Calculated properties

formula & case & theory & remark & result \\
\hline
anatase TiO2 supercell of 16 formula units with 1 Dy and 1 Ta substituting for Ti & lowest arrangement found, stress-free, space group P1, the ideal anatase cell's axes a ≤ b & DFT (LDA) & the same calculation in r2SCAN+rVV10 missed its lab check; the cell is polar, so this may be a frozen ferroelectric's response & soft-mode frequency along a 35 cm-1; soft-mode frequency along b 247 cm-1; soft-mode frequency along c 320 cm-1; soft-mode share of the ionic permittivity along a 0.26; soft-mode share of the ionic permittivity along b 0.46; soft-mode share of the ionic permittivity along c 0.26 \\
perovskite SrZrO3 with 1 La for Sr and 1 K for Sr in 8 formula units & lowest arrangement found, stress-free, space group Pm, pseudocubic axes a ≤ b ≤ c & DFT-PBEsol & the same calculation in r2SCAN+rVV10 missed its lab check; the cell is polar, so this may be a frozen ferroelectric's response & soft-mode frequency along a 113 cm-1; soft-mode frequency along b 213 cm-1; soft-mode frequency along c 152 cm-1; soft-mode share of the ionic permittivity along a 0.19; soft-mode share of the ionic permittivity along b 0.22; soft-mode share of the ionic permittivity along c 0.11 \\
perovskite SrTiO3 supercell of 8 formula units with 2 Ti replaced by Er and 1 O removed & lowest arrangement found, stress-free, space group P1, pseudocubic axes a ≤ b ≤ c & DFT-PBEsol & the same calculation in r2SCAN+rVV10 missed its lab check; the cell is polar, so this may be a frozen ferroelectric's response; omits the quantum motion that keeps real SrTiO3 non-polar & soft-mode frequency along a 220 cm-1; soft-mode frequency along b 154 cm-1; soft-mode frequency along c 72 cm-1; soft-mode share of the ionic permittivity along a 0.12; soft-mode share of the ionic permittivity along b 0.14; soft-mode share of the ionic permittivity along c 0.11 \\
a (110) superlattice of perovskite BaTiO3 and BaZrO3 & 1 and 1 cation planes in turn, stress-free, space group P4mm, pseudocubic axes a ≤ b & r2SCAN+rVV10 & this method missed its lab check; the cell is polar, so this may be a frozen ferroelectric's response & soft-mode frequency along a 147 cm-1; soft-mode frequency along b 147 cm-1; soft-mode frequency along c 140 cm-1; soft-mode share of the ionic permittivity along a 0.29; soft-mode share of the ionic permittivity along b 0.29; soft-mode share of the ionic permittivity along c 0.43 \\
La-substituted rutile TiO2 (8-f.u. supercell, 2 La_Ti, 1 oxygen vacancy) & lowest arrangement found, (110) film at +2% biaxial strain, space group P1, the ideal rutile cell's axes a ≤ b & DFT (LDA) & the same calculation in r2SCAN+rVV10 missed its lab check; the rutile cell is partly reconstructed; for one orientation of the dopants; r2SCAN+rVV10 missed a lab check of how strain shifts anatase's soft mode; undoped rutile TiO2 comes out much too soft & soft-mode frequency along a 210 cm-1; soft-mode share of the ionic permittivity along a 0.09 \\
perovskite SrZrO3 supercell of 8 formula units with 2 Zr replaced by Y and 1 O removed & lowest arrangement found, stress-free, space group Pm, pseudocubic axes a ≤ b ≤ c & DFT-PBEsol & the same calculation in r2SCAN+rVV10 missed its lab check; the cell is polar, so this may be a frozen ferroelectric's response & soft-mode frequency along a 61 cm-1; soft-mode frequency along b 209 cm-1; soft-mode frequency along c 64 cm-1; soft-mode share of the ionic permittivity along a 0.21; soft-mode share of the ionic permittivity along b 0.22; soft-mode share of the ionic permittivity along c 0.14 \\
perovskite-type BaZrO3 co-doped on the Zr sublattice with 1 Mg and 2 Nb per 8 formula units & lowest arrangement found, stress-free, space group P4/m, pseudocubic axes a ≤ b ≤ c & r2SCAN+rVV10 & this method missed its lab check; its symmetry isn't settled & soft-mode frequency along a 109 cm-1; soft-mode frequency along b 84 cm-1; soft-mode frequency along c 84 cm-1; soft-mode share of the ionic permittivity along a 0.45; soft-mode share of the ionic permittivity along b 0.13; soft-mode share of the ionic permittivity along c 0.13 \\
perovskite SrZrO3 with 1 Sc for Zr and 1 F for O in 8 formula units & lowest arrangement found, stress-free, space group P1, pseudocubic axes a ≤ b ≤ c & DFT (LDA) & the same calculation in r2SCAN+rVV10 missed its lab check & soft-mode frequency along a 119 cm-1; soft-mode frequency along b 221 cm-1; soft-mode frequency along c 215 cm-1; soft-mode share of the ionic permittivity along a 0.14; soft-mode share of the ionic permittivity along b 0.16; soft-mode share of the ionic permittivity along c 0.12 \\
rutile TiO2 with 1 Dy for Ti and 1 interstitial H in 16 formula units & lowest arrangement found, stress-free, space group P1, the ideal rutile cell's axes a ≤ b & DFT (LDA) & the same calculation in r2SCAN+rVV10 missed its lab check; the rutile cell can't hold a distortion that may lower it; the cell is polar, so this may be a frozen ferroelectric's response; undoped rutile TiO2 comes out much too soft & soft-mode frequency along a 160 cm-1; soft-mode frequency along b 62 cm-1; soft-mode frequency along c 68 cm-1; soft-mode share of the ionic permittivity along a 0.29; soft-mode share of the ionic permittivity along b 0.16; soft-mode share of the ionic permittivity along c 0.11 \\
rutile (100) TiO2/HfO2 SL & 7 and 1 cation planes in turn, stress-free, space group P2/m, the ideal rutile cell's axes & r2SCAN+rVV10 & this method missed its lab check; the rutile cell can't hold a distortion that may lower it; functionals disagree on whether it's polar; undoped rutile TiO2 comes out much too soft & soft-mode frequency along a 121 cm-1; soft-mode frequency along b 120 cm-1; soft-mode frequency along c 22 cm-1; soft-mode share of the ionic permittivity along a 0.16; soft-mode share of the ionic permittivity along b 0.78; soft-mode share of the ionic permittivity along c 0.90 \\
perovskite NaTaO3 & (111) film at 0% biaxial strain, space group Pnma, pseudocubic axes a ≤ b ≤ c & DFT (LDA) & the same calculation in r2SCAN+rVV10 missed its lab check; functionals give different space groups; r2SCAN+rVV10 missed a lab check of how strain shifts anatase's soft mode; the soft mode is very sensitive to the pseudopotentials & soft-mode frequency along a 98 cm-1; soft-mode frequency along b 98 cm-1; soft-mode frequency along c 107 cm-1; soft-mode share of the ionic permittivity along a 0.69; soft-mode share of the ionic permittivity along b 0.69; soft-mode share of the ionic permittivity along c 0.82 \\
rocksalt MgO with 2 B_Mg and 2 N_O per 16 f.u. & lowest arrangement found, stress-free, space group Cc, pseudocubic axes a ≤ b ≤ c & DFT-PBEsol & the same calculation in r2SCAN+rVV10 missed its lab check; the rock-salt cell is probably only metastable & soft-mode frequency along a 353 cm-1; soft-mode frequency along b 399 cm-1; soft-mode frequency along c 176 cm-1; soft-mode share of the ionic permittivity along a 0.10; soft-mode share of the ionic permittivity along b 0.21; soft-mode share of the ionic permittivity along c 0.21 \\
8-formula-unit SrTiO3 perovskite supercell with 4 Nd substituted for Sr and 4 Al for Ti & one quasi-random cell, stress-free, space group Cc, pseudocubic axes a ≤ b ≤ c & r2SCAN+rVV10 & this method missed its lab check; omits the quantum motion that keeps real SrTiO3 non-polar & soft-mode frequency along a 181 cm-1; soft-mode frequency along b 152 cm-1; soft-mode frequency along c 152 cm-1; soft-mode share of the ionic permittivity along a 0.43; soft-mode share of the ionic permittivity along b 0.13; soft-mode share of the ionic permittivity along c 0.13 \\
rutile (101) TiO2/SnO2 SL & 1 and 3 cation planes in turn, stress-free, space group Pc, the ideal rutile cell's axes & DFT (LDA) & the same calculation in r2SCAN+rVV10 missed its lab check; undoped rutile TiO2 comes out much too soft & soft-mode frequency along a 218 cm-1; soft-mode frequency along b 92 cm-1; soft-mode frequency along c 397 cm-1; soft-mode share of the ionic permittivity along a 0.35; soft-mode share of the ionic permittivity along b 0.41; soft-mode share of the ionic permittivity along c 0.16 \\
Er-substituted rutile TiO2 (12-f.u. supercell, 2 Er_Ti, 1 oxygen vacancy) & lowest arrangement found, stress-free, space group P1, the ideal rutile cell's axes a ≤ b & DFT (LDA) & the same calculation in r2SCAN+rVV10 missed its lab check; the rutile cell can't hold a distortion that may lower it; functionals disagree on whether it's polar; the cell is polar, so this may be a frozen ferroelectric's response; undoped rutile TiO2 comes out much too soft & soft-mode frequency along a 38 cm-1; soft-mode share of the ionic permittivity along a 0.08 \\
perovskite superlattice with BaTiO3 and CaTiO3 layered parallel to the (111) plane & 2 and 2 cation planes in turn, stress-free, space group R3, pseudocubic axes a ≤ b ≤ c & DFT (LDA) & the same calculation in r2SCAN+rVV10 missed its lab check; the cell is polar, so this may be a frozen ferroelectric's response & soft-mode frequency along a 176 cm-1; soft-mode frequency along b 176 cm-1; soft-mode frequency along c 176 cm-1; soft-mode share of the ionic permittivity along a 0.21; soft-mode share of the ionic permittivity along b 0.21; soft-mode share of the ionic permittivity along c 0.21 \\
rutile TiO2 with 4 interstitial H and 1 Ti vacancy in 16 formula units & lowest arrangement found, stress-free, space group P1, the ideal rutile cell's axes a ≤ b & DFT-PBEsol & the same calculation in r2SCAN+rVV10 missed its lab check; the rutile cell can't hold a distortion that may lower it; the cell is polar, so this may be a frozen ferroelectric's response; undoped rutile TiO2 comes out much too soft & soft-mode frequency along a 50 cm-1; soft-mode frequency along b 61 cm-1; soft-mode frequency along c 50 cm-1; soft-mode share of the ionic permittivity along a 0.21; soft-mode share of the ionic permittivity along b 0.21; soft-mode share of the ionic permittivity along c 0.66 \\
rutile TiO2 supercell of 12 formula units containing 1 titanium vacancy and 4 Sb substituting for Ti & lowest arrangement found, stress-free, space group Pmm2, the ideal rutile cell's axes a ≤ b & DFT-PBEsol & the same calculation in r2SCAN+rVV10 missed its lab check; the rutile cell can't hold a distortion that may lower it; the cell is polar, so this may be a frozen ferroelectric's response; its symmetry isn't settled; undoped rutile TiO2 comes out much too soft & soft-mode frequency along a 2 cm-1; soft-mode frequency along b 2 cm-1; soft-mode frequency along c 86 cm-1; soft-mode share of the ionic permittivity along a 0.99; soft-mode share of the ionic permittivity along b 0.99; soft-mode share of the ionic permittivity along c 0.69 \\
perovskite BaZrO3 with 2 In for Zr and 1 O vacancy in 8 formula units & lowest arrangement found, stress-free, space group Pmm2, pseudocubic axes a ≤ b ≤ c & DFT-PBEsol & the same calculation in r2SCAN+rVV10 missed its lab check; the cell is polar, so this may be a frozen ferroelectric's response & soft-mode frequency along a 110 cm-1; soft-mode frequency along b 95 cm-1; soft-mode frequency along c 99 cm-1; soft-mode share of the ionic permittivity along a 0.32; soft-mode share of the ionic permittivity along b 0.36; soft-mode share of the ionic permittivity along c 0.14 \\
B-doped anatase TiO2 with 1 B on the Ti sublattice and 1 H at interstitial sites per 16 f.u. & lowest arrangement found, stress-free, space group P1, the ideal anatase cell's axes a ≤ b & r2SCAN+rVV10 & this method missed its lab check & soft-mode frequency along a 261 cm-1; soft-mode frequency along b 262 cm-1; soft-mode frequency along c 337 cm-1; soft-mode share of the ionic permittivity along a 0.39; soft-mode share of the ionic permittivity along b 0.22; soft-mode share of the ionic permittivity along c 0.36 \\
RP-structured Ba3Hf2O7 & (001) film at -2% biaxial strain, space group Ccce, the ideal Ruddlesden-Popper cell's axes a ≤ b & DFT-PBEsol & the same calculation in r2SCAN+rVV10 missed its lab check; r2SCAN+rVV10 missed a lab check of how strain shifts anatase's soft mode & soft-mode frequency along a 114 cm-1; soft-mode frequency along b 114 cm-1; soft-mode frequency along c 133 cm-1; soft-mode share of the ionic permittivity along a 0.15; soft-mode share of the ionic permittivity along b 0.15; soft-mode share of the ionic permittivity along c 0.23 \\
rutile TiO2 supercell (16 formula units) with 1 Pb and 2 Ta substituting for Ti atoms & lowest arrangement found, stress-free, space group P1, the ideal rutile cell's axes a ≤ b & r2SCAN+rVV10 & this method missed its lab check; the rutile cell can't hold a distortion that may lower it; the cell is polar, so this may be a frozen ferroelectric's response; undoped rutile TiO2 comes out much too soft & soft-mode frequency along a 75 cm-1; soft-mode frequency along b 75 cm-1; soft-mode frequency along c 52 cm-1 \\
perovskite SrTiO3 supercell of 8 formula units with 2 Sr replaced by Na and 1 O removed & lowest arrangement found, stress-free, space group P1, pseudocubic axes a ≤ b ≤ c & r2SCAN+rVV10 & this method missed its lab check; the cell is polar, so this may be a frozen ferroelectric's response; its symmetry isn't settled; its force constants are noisier than usual; omits the quantum motion that keeps real SrTiO3 non-polar & soft-mode frequency along a 27 cm-1; soft-mode frequency along b 92 cm-1; soft-mode frequency along c 122 cm-1; soft-mode share of the ionic permittivity along a 0.16; soft-mode share of the ionic permittivity along b 0.43; soft-mode share of the ionic permittivity along c 0.25 \\
periodic (111) heterostructure of alternating B1-phase SrO and BaO layers & 2 and 2 cation planes in turn, stress-free, space group R-3m, pseudocubic axes a ≤ b ≤ c & r2SCAN+rVV10 & this method missed its lab check & soft-mode frequency along a 158 cm-1; soft-mode frequency along b 158 cm-1; soft-mode frequency along c 158 cm-1; soft-mode share of the ionic permittivity along a 0.58; soft-mode share of the ionic permittivity along b 0.58; soft-mode share of the ionic permittivity along c 0.58 \\
rutile TiO2 supercell (16 formula units) with 2 Y and 1 W substituting for Ti atoms & lowest arrangement found, stress-free, space group P1, the ideal rutile cell's axes a ≤ b & DFT (LDA) & the same calculation in r2SCAN+rVV10 missed its lab check; the rutile cell can't hold a distortion that may lower it; the cell is polar, so this may be a frozen ferroelectric's response; undoped rutile TiO2 comes out much too soft & soft-mode frequency along a 51 cm-1; soft-mode frequency along b 97 cm-1; soft-mode frequency along c 58 cm-1; soft-mode share of the ionic permittivity along a 0.11; soft-mode share of the ionic permittivity along b 0.28; soft-mode share of the ionic permittivity along c 0.31 \\
a (101) superlattice of rutile TiO2 and ZrO2 & 3 and 1 cation planes in turn, stress-free, space group P21/c, the ideal rutile cell's axes & DFT-PBEsol & the same calculation in r2SCAN+rVV10 missed its lab check; the rutile cell can't hold a distortion that may lower it; undoped rutile TiO2 comes out much too soft & soft-mode frequency along a 20 cm-1; soft-mode frequency along b 38 cm-1; soft-mode frequency along c 20 cm-1; soft-mode share of the ionic permittivity along a 0.84; soft-mode share of the ionic permittivity along b 0.66; soft-mode share of the ionic permittivity along c 0.87 \\
O-deficient perovskite BaTiO3 with 1 O-site vacancy and 2 O-site N per 8 f.u. & lowest arrangement found, stress-free, space group P1, pseudocubic axes a ≤ b ≤ c & DFT (LDA) & the same calculation in r2SCAN+rVV10 missed its lab check; the cell is polar, so this may be a frozen ferroelectric's response & soft-mode frequency along a 37 cm-1; soft-mode frequency along b 156 cm-1; soft-mode frequency along c 162 cm-1; soft-mode share of the ionic permittivity along a 0.91; soft-mode share of the ionic permittivity along b 0.41; soft-mode share of the ionic permittivity along c 0.25 \\